{"formula": "free-standing Hf0.5Zr0.5O2 slab (parent phase: tetragonal P42/nmc, orientation: (101), cation layers: 5)", "case": "planes indexed in a 3.6 × 3.6 × 5.2 Å lattice, alternating hafnium and zirconium planes, 2 Cl replacing oxygen at each of 1 site(s) per 45 Å² per face", "xc": "r2SCAN+rVV10", "remark": "the same calculation in HSE06 missed its lab check; the k-mesh can miss a band edge", "ionisation energy (from the bulk band edge, mean of both faces) [eV]": 8.73}